* triclinic Pt4Sn3SiS4 [#1]: OFR2 energy of mixing from PtSiS and PtSnS in the Pca21 structure 30.23 meV/atom
* monoclinic Pt2SnSiS2 [#4]: hybrid DFT (HSE06) (remark: doubtful: it includes the strain energy of another functional's geometry) energy of mixing from PtSiS and PtSnS in the Pca21 structure 48.12 meV/atom